## Nb₂AsP [Imm2, #44], (010) surface plane, 5.1 Å thick film
rev-vdW-DF2 results
E_vac − E_F: 4.65 eV

## WNbO₄ [Cmmm, #65], (010) surface plane, 14.1 Å thick film
DFT-r2SCAN results
E_vac − E_F: 4.92 eV

## MnB, thin (001)-oriented layer, ≈8 Å thick, Mn → Co substitution at the outermost Mn sites
DFT-r2SCAN results
remark: doubtful
E_vac − E_F: 4.84 eV

## TiTaSiGe [Pmmn, #59], (100) surface plane, 7.2 Å thick film
DFT-PBE results
E_vac − E_F: 4.02 eV

## NbP [I41md], (110) surface, 7.0 Å film
WC results
E_vac − E_F: 3.77 eV

## MnP [Pnma, #62], (100) surface plane, 7.7 Å thick film
DFT-PBE results
E_vac − E_F: 4.64 eV

## NiAl, thin (110)-oriented layer, ≈8 Å thick, Al → Ga substitution at the outermost Al sites
revPBE results
E_vac − E_F: 4.62 eV

## Co, thin (0001)-oriented layer, ~14 Å thick
WC results
E_vac − E_F: 3.99 eV

## VTiCN [R3m], (11-20) surface, 4.4 Å film
DFT-PBEsol results
E_vac − E_F: 4.02 eV

## LaCu2 [P6/mmm], (11-20) surface, 6.4 Å film
DFT-PBEsol results
E_vac − E_F: 3.38 eV

## Pd3B [Pnma], (001) surface, 12.1 Å film
r2SCAN+rVV10 results
E_vac − E_F: 4.99 eV

## InSbTe₃ [R3m, #160], atomically thin sheet, 2 layers thick
PBE+D3(BJ) results
remark: doubtful
E_vac − E_F: 4.50 eV

## MnFe3 [P-6m2], (11-20) surface, 4.9 Å film
DFT-PBEsol results
remark: doubtful
E_vac − E_F: 4.59 eV

## Nb, (111) surface plane, 12.3 Å thick film
optB88-vdW results
E_vac − E_F: 4.07 eV
measured: work function 4.36 eV (bcc, single crystal, (111) face)

## HfSiTe, I substituting for Te in a sheet, under +0.5% of biaxial strain in its plane, 1 in 8
WC results
remark: doubtful
E_vac − E_F: 4.63 eV

## Ba₂CaOsO₆ [Fm3̄m, #225], (110) surface plane, 11.9 Å thick film
revPBE results
E_vac − E_F: 3.11 eV